Compound; Case; Method; Remark; Result
Al(CH3)2 adsorbed on Al-terminated Al3Ta(110) precovered with 5.7 I per nm²; 1.4 nm² cell; rev-vdW-DF2; an adsorbed state may be short-lived; "Al-C bond length within the adsorbate 1.96 Å; C-H bond length within the adsorbate 1.10 Å"
Al(CH3)3 on the (110) surface of molybdenum precovered with 4.5 N(CH3)2 species per nm²; 1.12 nm² cell; rev-vdW-DF2; -; Al-C bond length within the adsorbate 1.97 Å
Al(CH3)2Cl adsorbed on Al-terminated γ-TiAl(110) precovered with 3.7 CH3CH(CH3)O per nm²; 1.37 nm² cell; rev-vdW-DF2; "an adsorbed state may be short-lived; the search may have missed a lower arrangement of the layer"; "Al-C bond length within the adsorbate 1.95 Å; Al-Cl bond length within the adsorbate 2.14 Å"